* tetragonal LaTeF (P4/nmm, no. 129): a learned potential, on slabs that it relaxed and DFT didn't weighted surface energy ⟨γ⟩ from the Wulff construction (slabs optimised with an ML potential, not with DFT) 0.60 J m⁻², percentage area of the dominant form in the equilibrium habit, from slabs optimised with a machine-learned interatomic potential and not DFT 48 %, flatness of the Wulff construction from slabs optimized with a machine-learned interatomic potential and not with DFT 1.59, elongation of the equilibrium crystal shape from slabs relaxed with a machine-learned potential rather than DFT 1, equilibrium morphology sphericity (slabs optimised by ML potential, not by DFT) 0.88
* monoclinic SrCdP2O7 (P2_1/c, no. 14): r²SCAN mass density 4.12 g/cm3, signed distance to the hull of all other phases (positive above) -10 meV atom⁻¹, atomisation energy per atom 5.27 eV/atom